Calculated properties

According to r²SCAN+rVV10, C₁₆H₁₈N₄O₂ (space group #2) has an E_form of -0.16 eV atom⁻¹.
At the DFT (r2SCAN) level, Sc₆C₂OS₃ (space group #12) shows a V/N of 14.8 Å3/atom.
At the DFT (r2SCAN) level, Sn₂Hg₂Sr (space group #12) (remark: metallic, and in good metals electrons carry most of the heat) shows a bulk-to-shear modulus ratio of 2.04, a longitudinal sound velocity of 2.90 km s⁻¹, a transverse sound velocity of 1.58 km s⁻¹, a mean sound velocity vm of 1.76 km s⁻¹, a Debye temp. of 172 K and a κph,min of 0.36 W/(m·K).
At the DFT (r2SCAN) level, Al₃AuV₁₂ (space group #47) shows a D(EF) of 1.12 per eV per atom.
According to r²SCAN+U, Ni₂Fe₃SnP₆O₂₄ (space group #146) has an elastic stiffness C15 of 1.7 GPa.
At the hybrid DFT (HSE06) level, Bi₂AlLi₃ (space group #72) shows a theoretical direct band gap of 0.74 eV and a theoretical SOC-corrected band gap of 0.00 eV.
According to r²SCAN+rVV10, CdPb₃I₂Cl₆ (space group #12) has an E_above_hull of 90 meV per atom, a cohesive energy (E_coh) of 2.97 eV atom⁻¹, a mass density of 5.03 g/cc and a heat of formation with spin-orbit effects included of -1.113 eV atom⁻¹.
At the r²SCAN shifted to the HSE06 gap level, Sn₂Ga₂S₅ (space group #33) shows a long-wavelength refractive index of 2.71, an ε∞ of 7.35, a refractive index n (λ = 589 nm) of 3.05, an optical anisotropy Δn in the long-wavelength limit of 0.145, a Δn(589 nm) of 0.311 and a direct absorption onset at α = 1 μm⁻¹ of 2.42 eV.
According to hybrid DFT (HSE06), Fe₃Cr (space group #71) has a theoretical band-gap energy of 0.00 eV.
At the DFT (r2SCAN) level, YIrF7 (space group P21/c) shows an E_form of -2.91 eV atom⁻¹.
According to r²SCAN+U, TlNiTcF6 (space group Imma) has a magnetic moment of 0.00 μB/atom.
At the hybrid DFT (HSE06) level, C17H21NO (space group P-1) shows a theoretical direct band gap of 4.19 eV and a theoretical SOC-corrected band gap of 4.19 eV.
According to r²SCAN+rVV10 shifted to the HSE06 gap, Rb2NbI4Cl2 (space group C2/m) has a theoretical absorption onset energy minus bandgap of 0.07 eV, a direct absorption onset at α = 10 μm⁻¹ of 2.80 eV, a direct absorption coefficient at 589 nm of 0.44 per μm and a theoretical maximum power conversion efficiency of a 0.5 μm thick solar cell from direct absorption of 17.7 %.
According to DFT (r2SCAN), PtNi₁₂Fe₃ (space group #123) has a product of resistivity and electron mean free path along the least favourable axis of 12.1 ×10⁻¹⁶ Ω m² and a current spin polarization of 71 %.
According to DFT (r2SCAN), Ga₂Rh₃La₅ (space group #199) has a magnetic polarization J of 0.040 T and a spin polarisation P(EF) of 12 %.
At the r²SCAN+U+rVV10 level, Fe₃O₁₆P₂ (space group #2) shows a theoretical direct band gap of 1.53 eV.